Calculated properties

Formula, Space group, Case, Functional, Remark, Result
RbNiBr3, P63/mmc, "(10-10) surface, 6.3 Å film", r2SCAN+rVV10, not the ground state, ionization potential 5.4 eV
hafnium titanium chromium nitride HfTi3CrN4, "Cm, monoclinic", -, HSE06 hybrid DFT, -, density of states within about 0.4 eV of the Fermi level 0.302 states/eV per atom; spin polarisation near the Fermi level -24.54 %; largest spin moment on one atom 2.480 μB
NbAgGa2, P4/mmm, "Ge substituting for Ga, 1 in 16", DFT (PBEsol), -, substitution energy 0.4 eV
BaPtGa3, I4mm, "(100) surface, 13.4 Å film", r2SCAN meta-GGA, -, surface energy 0.9 J/m2